First-principles data

| Crystal | Space group | System | Theory | Remark | Result |
|---|---|---|---|---|---|
| Cu3NbSe2S2 | Cmm2 | F on Se's site | r2SCAN with HSE06 band edges | - | number of singly occupied orbitals in the +1 charge state 0.00; number of singly occupied orbitals in the 0 charge state 1; number of singly occupied orbitals in the -1 charge state 0.00 |
| Ga2BaGe2O8 | P2_1/c | O self-interstitial, under the most favorable growth conditions for the defect | r2SCAN with HSE06 band edges | - | formation energy for EF in the middle of the band gap 2.64 eV |
| Mg2PN3 | Cmc2_1 | Nd substituting for Mg | r2SCAN with HSE06 band edges | 4f levels left out | (+1/0) defect level above the top of the valence band 4.03 eV; donor ionization energy (+1/0) 1.03 eV; acceptor ionization energy (0/-1) 4.10 eV; (0/-1) defect level below the bottom of the conduction band 0.96 eV; (-1/-3) defect level above the top of the valence band 4.93 eV; (-1/-3) defect level below the bottom of the conduction band 0.13 eV |
| Co2Y3Ge4 (001) surface | C2/m | outermost layer Ge, subsurface Y | r2SCAN | - | work function 4.20 eV |
| Na3AsS3 | P213 | S on As's site, in the growth that favours it most | r2SCAN with HSE06 band edges | - | ΔEf(q = +1) with the Fermi energy at the VBM -0.57 eV; ΔEf(q = 0) with the Fermi energy at the VBM 1.16 eV; ΔEf(q = -1) with the Fermi energy at the VBM 2.58 eV |
| lithium tantalate | Pnma | Li antisite on the Ta site | HSE06 | - | acceptor ionization energy (0/-1) 1.49 eV; (0/-1) defect level below the bottom of the conduction band 2.75 eV; (-1/-4) defect level above the top of the valence band 1.70 eV; (-1/-4) defect level below the bottom of the conduction band 2.54 eV |
| GaCrNbO6 | P42nm | (110) surface, ending in 3 O over Ga2Cr2Nb2O6 | r2SCAN | - | calculated surface gap 0.00 eV |
| zinc bromide | I4_1/acd | interstitial H, under the most favorable growth conditions for the defect | r2SCAN+rVV10 with HSE06 band edges | - | formation energy for EF in the middle of the band gap 2.03 eV |
| C6H8CdCl2N2 | P2_1/m | neutral H vacancy defect, Wyck. 4f, frac. coords [0.46, 0.11, 0.15], H-rich regime | r2SCAN+rVV10 | - | formation energy E_f 1.82 eV |
| NbLaBa2O6 | C2/m | Ti substituting for Nb | r2SCAN with HSE06 band edges | - | number of singly occupied orbitals in the 0 charge state 1; number of singly occupied orbitals in the -1 charge state 0.00 |
| PdCs2H4 (101) surface | P4_2/mnm | outermost layer Cs, subsurface 2 H, from the bulk band edges | r2SCAN+rVV10 | - | ionisation energy 4.07 eV |
| Y8C3N (01-15) surface | R-3m | outermost layer 2 Y, subsurface 2 C | r2SCAN+rVV10 | - | work function 2.90 eV |
| Hf4CaSr3O12 | Pm | Li substituting for Ca, under the most favorable growth conditions for the defect | r2SCAN with HSE06 band edges | - | formation energy for EF in the middle of the band gap 0.12 eV |
| HfO2 | Pca21 | Mg on Hf's site next to Zr on Hf's site | r2SCAN | - | pair binding energy (energy released on pairing) for Mg_Hf′′ + Zr_Hf× → (Mg_Hf-Zr_Hf)′′ 0.04 eV |
| CaMoxFe1−xO3 (x = 0.25) | Pnma | random alloy | r2SCAN+U | - | formation energy -2.44 eV/atom |
| monoclinic ZrO2 | P21/c | Nb on Zr's site next to Sc on Zr's site | HSE06 | - | (+1/0) defect level above the top of the valence band 0.42 eV; donor ionization energy (+1/0) 4.79 eV; acceptor ionization energy (0/-1) 4.02 eV; (0/-1) defect level below the bottom of the conduction band 1.19 eV; (-1/-2) defect level above the top of the valence band 4.63 eV; (-1/-2) defect level below the bottom of the conduction band 0.58 eV |
| Sr(BixSb1−x)2O6 (x = 0.25) | P-31m | random alloy | r2SCAN | - | alloy mixing energy E_mix 3.6 meV/atom; Ω (regular solution model) 0.087 eV per shared site; volumetric mass density 5.83 g/cm^3; (V − V_Vegard)/V_Vegard 0.0 % |
| beta-indium sulfide (110) surface | - | outermost layer a half-occupied layer of In, subsurface In3S6 | r2SCAN | - | outward relaxation of surface In atoms relative to the slab center -1.37 angstrom |
| La2SrO4 | Fd-3m | O vacancy defect, under the most favorable growth conditions for the defect | r2SCAN with HSE06 band edges | further charges may be stable | formation energy for EF in the middle of the band gap -1.20 eV |
| zinc oxide | - | Pd substituting for Zn | r2SCAN with HSE06 band edges | - | number of singly occupied orbitals in the +1 charge state 3; number of singly occupied orbitals in the 0 charge state 2; number of singly occupied orbitals in the -1 charge state 1 |
| BiSb3Se6 | P2_1/m | N substituting for Se, site multiplicity 2, Wyckoff letter e, coordinates 0.61 0.25 0.44 | HSE06 | - | acceptor ionization energy (0/-1) 0.00 eV; (0/-1) defect level below the bottom of the conduction band 0.83 eV |
| Ba2ZnMoO6 | Fm-3m | (100) surface, ending in half a plane of Ba over O | r2SCAN | - | outward relaxation of surface Ba atoms relative to the slab center -0.28 angstrom |
| LuRbS2 (10-11) surface | R-3m | outermost layer a half-occupied layer of Rb, subsurface S, from the bulk band edges | r2SCAN+rVV10 | - | electron affinity (EA) 1.76 eV |
| C30H28CuN8O6S2 (010) surface | P-1 | outermost layer 2 H, subsurface 2 C, from the bulk band edges | r2SCAN+rVV10 | - | electron affinity (EA) 4.19 eV |